Calculated properties

| Crystal | Symmetry | System | Theory | Remark | Result |
|---|---|---|---|---|---|
| AuAg<sub>2</sub>Ti | I4/mmm | - | PBEsol+SOC | - | D(E) averaged from about 0.2 eV below to about 0.2 eV above E<sub>F</sub> 0.833 states/eV per atom; maximum local spin moment 0.287 Bohr magnetons; highest atom-resolved orbital moment m<sub>L</sub> in absolute value 0.027 Bohr magnetons |
| CrTa<sub>5</sub> | P4/mmm | - | GGA-PBEsol | - | frequency of the lowest Γ-point optical mode (negative values denote imaginary frequencies) 46.45 cm⁻¹ |
| CdI2-type silicon(IV) sulfide | P-3m1 | (0001) biaxial strain, ε = +1.5% | GLLB-SC | - | calculated direct band gap 3.175 eV |
| Ca<sub>3</sub>BPO<sub>3</sub> | P6<sub>3</sub>/mmc | - | r2SCAN+D4 | - | atomic volume 16.3 Å³/atom |
| GaSc<sub>2</sub>P | Cmcm | (001) biaxial strain, ε = -1% | r²SCAN | - | distance from gallium to the furthest atom in its first coordination sphere 3.078 Å; strain perpendicular to the (001) plane 0.721 % |
| Sn<sub>6</sub>NiCoRe<sub>4</sub> | Immm | - | HSE | - | D(E) averaged from about 0.4 eV below to about 0.4 eV above E<sub>F</sub> 0.298 states/eV per atom; highest Γ-point phonon frequency of the simulation cell 233.8 cm⁻¹ |
| HgCuAgGeTe<sub>4</sub> | I-4 | - | HSEsol | - | calculated bandgap energy 0.28 eV |
| In2GaAlSb4 | R3m | - | GGA-PBEsol | without LO-TO splitting | highest optical phonon frequency at Γ 309 cm⁻¹ |